HSE06 run on cubic Sc₂O₃ [Ia3̄, no. 206], Sn at the Sc position, at the 8a Wyckoff position with 6 O nearest neighbours, average distance 2.12 Å (remark: the host's gap may be too narrow; this method missed its lab check) finished: (+/-) level relative to the valence band maximum = 4.43 eV, (+/-) level's depth below the conduction band minimum = 1.28 eV
DD-RSH-CAM run on h-BN [P63/mmc], C on N's site (remark: this method missed its lab check) finished: (+/0) level relative to the valence band maximum = 0.62 eV, (+/0) level's depth below the conduction band minimum = 6.11 eV, (0/-) level relative to the valence band maximum = 3.24 eV, (0/-) level's depth below the conduction band minimum = 3.49 eV
DD-RSH-CAM run on B-Ta2O5 [C2/c], P on Ta's site finished: (0/2-) level relative to the valence band maximum = 5.10 eV, (0/2-) level's depth below the conduction band minimum = 0.55 eV
DD-r2SCAN run on monoclinic HfO2 [P21/c], interstitial Ir, net spin 0 μB at charge +1 and 1 μB at charge 0 (remark: one charge is never the lowest (negative U)) finished: (+/0) level relative to the valence band maximum = 5.50 eV, (+/0) level's depth below the conduction band minimum = 1.08 eV
HSE06 run on 2H-WS₂, Ti interstitial (remark: a lower state may be missing; a less sure level; may be too deep; less sure for a partly filled d or f shell; this method missed its lab check) finished: (+/0) level relative to the valence band maximum = 1.50 eV, (+/0) level's depth below the conduction band minimum = 0.09 eV
dielectric-dependent range-separated hybrid r2SCAN run on free-standing 2H-WSe₂ monolayer with La at the W site (remark: such values missed their lab check) finished: (+/0) level relative to the valence band maximum = 0.16 eV, (+/0) level's depth below the conduction band minimum = 2.42 eV, charge-state transition energy E(+1/0) on the absolute vacuum scale = -5.61 eV, (0/-) level relative to the valence band maximum = 1.23 eV, (0/-) level's depth below the conduction band minimum = 1.35 eV, charge-state transition energy E(0/-1) on the absolute vacuum scale = -4.54 eV
r2SCAN+rVV10 on r2SCAN geometries run on Co_i in amorphous HfO₂, averaged over the lowest-energy site in each cell (remark: not checked against measurements; a learned potential made the glass) finished: (3+/2+) level relative to the valence band maximum = 0.97 eV, (2+/+) level relative to the valence band maximum = 2.48 eV, (+/0) level relative to the valence band maximum = 3.31 eV, (0/-) level relative to the valence band maximum = 3.47 eV
r2SCAN with HSE06 band edges run on hexagonal La2O3 [P-3m1], interstitial Pd (remark: a lower state may be missing; less sure for a partly filled d or f shell; r2SCAN misplaces the host's 4f levels; the host's gap may be too narrow) finished: (2+/+) level relative to the valence band maximum = 2.15 eV, (2+/+) level's depth below the conduction band minimum = 3.14 eV, (+/0) level relative to the valence band maximum = 2.67 eV, (+/0) level's depth below the conduction band minimum = 2.61 eV
DD-r2SCAN run on bixbyite In₂O₃ [Ia3̄, no. 206], Sc at the In position, 6-fold O-coordinated In site, mean distance 2.19 Å, total magnetic moment 1 μB for q = +1 and 0 μB for q = 0 (remark: the host itself traps this carrier about as well) finished: (+/0) level relative to the valence band maximum = 0.68 eV, (+/0) level's depth below the conduction band minimum = 2.84 eV
r2SCAN with HSE06 band edges run on ferroelectric LiTaO₃, B interstitial (remark: a lower state may be missing; the host's gap is unsure) finished: (3+/+) level relative to the valence band maximum = 4.62 eV, (3+/+) level's depth below the conduction band minimum = 0.81 eV, (+/-) level relative to the valence band maximum = 5.00 eV, (+/-) level's depth below the conduction band minimum = 0.44 eV
r2SCAN with HSE06 band edges + a hydrogenic model with r2SCAN's band mass run on inverse spinel Zn₂SnO₄ [P4₁22, no. 91], Bi at the Zn position, 4c site, 4-fold coordinated by oxygen, average site–O distance 1.99 Å (remark: spin-orbit coupling matters here, and is left out; the host's gap may be too narrow) finished: (+/0) level relative to the valence band maximum = 3.24 eV, (+/0) level's depth below the conduction band minimum = 0.03 eV
r2SCAN with HSE06 band edges + a hydrogenic model with r2SCAN's band mass run on β-SiC, Sc at the C position (remark: less sure for a partly filled d or f shell; this method missed its lab check) finished: (+/0) level relative to the valence band maximum = 2.19 eV, (+/0) level's depth below the conduction band minimum = 0.04 eV
DD-RSH-CAM run on C-type Y₂O₃, C at the Y position, 24d site, 6-fold O coordination, mean distance 2.28 Å (remark: a charge may not be stable; the carriers may be the host's own; the host's gap may be too wide; this method missed its lab check) finished: (2-/3-) level relative to the valence band maximum = 6.55 eV, (2-/3-) level's depth below the conduction band minimum = 0.53 eV
DD-RSH-CAM + a hydrogenic model with r2SCAN's band mass run on w-InN, Mo at the In position (remark: an unsure finite-size correction; less sure for a partly filled d or f shell; this method missed its lab check) finished: (3+/2+) level relative to the valence band maximum = 0.63 eV, (3+/2+) level's depth below the conduction band minimum = 0.05 eV, (2+/+) level relative to the valence band maximum = 0.66 eV, (2+/+) level's depth below the conduction band minimum = 0.02 eV, (+/0) level relative to the valence band maximum = 0.68 eV, (+/0) level's depth below the conduction band minimum = 0.00 eV
HSE06 run on CaF2 [Fm-3m], N on F's site (remark: the host's gap may be too narrow) finished: (2+/+) level relative to the valence band maximum = 2.40 eV, (2+/+) level's depth below the conduction band minimum = 7.04 eV, (+/0) level relative to the valence band maximum = 3.45 eV, (+/0) level's depth below the conduction band minimum = 5.99 eV, (0/-) level relative to the valence band maximum = 5.73 eV, (0/-) level's depth below the conduction band minimum = 3.71 eV
DD-RSH-CAM run on c-BP, Ta interstitial (remark: a lower state may be missing; spin-orbit coupling matters here, and is left out; less sure for a partly filled d or f shell; a charge may not be stable; this method missed its lab check) finished: (2+/+) level relative to the valence band maximum = 0.15 eV, (2+/+) level's depth below the conduction band minimum = 1.81 eV
r2SCAN run on an extra Ru atom in amorphous Si3N4, mean over cells' lowest sites (remark: not checked against measurements; a learned potential made the glass; the guest binds to a flaw of the glass in some cells; inside a band) finished: (3+/2+) level relative to the valence band maximum = -0.32 eV
HSE06 run on HfZrO₄ [P1̄, no. 2], Si at the O position, ordered alloy, Wyckoff 2i, site environment 1 Hf + 2 Zr + 1 O, d_avg = 2.20 Å (remark: an unsure finite-size correction; the host's gap may be too narrow) finished: (6+/4+) level relative to the valence band maximum = 2.66 eV, (6+/4+) level's depth below the conduction band minimum = 2.79 eV
HSE06 run on zinc-blende GaAs [F-43m], interstitial W, in its lowest form at each charge finished: (+/0) level relative to the valence band maximum = 0.94 eV, ∂(ε(+1/0) − E_VBM)/∂P = -14 meV/GPa, pressure coefficient of the depth of the (+1/0) charge transition level below the conduction band edge = 131 meV/GPa
r2SCAN run on O at an interstitial site in amorphous In-Ga-Zn oxide (In:Ga:Zn = 1:3:2 at. ratio), site hosting a peroxo group at net defect charge 0, with Ga–O (1.87 Å) and Zn–O (2.07 Å) bonds to one atom and two In–O bonds (2.19, 2.25 Å) to the other (remark: a learned potential made the glass; not checked against measurements, and a related check on crystals missed; one site in one model) finished: (0/2-) level relative to the valence band maximum = 0.46 eV
r2SCAN run on N on O's site in amorphous InGaZnO4, at an O site originally bonded to Ga at 1.82 Å, Zn at 2.01 Å, In at 2.11 Å (remark: a learned potential made the glass; not checked against measurements, and a related check on crystals missed; one site in one model) finished: (+/-) level relative to the valence band maximum = 0.47 eV
r2SCAN run on N_O in amorphous In-Ga-Zn-O (In:Ga:Zn = 1:1:2), at an O position whose bonds measured 1.97 and 2.07 Å to Zn and 2.13 and 2.29 Å to In before the defect was created (remark: a learned potential made the glass; not checked against measurements, and a related check on crystals missed; one site in one model) finished: (+/-) level relative to the valence band maximum = 0.39 eV
G0W0 from r2SCAN + r2SCAN relaxation energies run on MgO [Fm3̄m, no. 225], Ce at the Mg position (remark: less sure for a partly filled d or f shell; an unsure finite-size correction; the host's gap may be too narrow; not converged with the cell's size; not checked against measurements) finished: (2+/+) level relative to the valence band maximum = 3.57 eV
DD-RSH-CAM run on CuAu-ordered GaAlAs2 [P-4m2], Hf on Al's site, an ordered alloy (remark: spin-orbit coupling matters here, and is left out; less sure for a partly filled d or f shell; this method missed its lab check) finished: (+/0) level relative to the valence band maximum = 1.50 eV, (+/0) level's depth below the conduction band minimum = 0.53 eV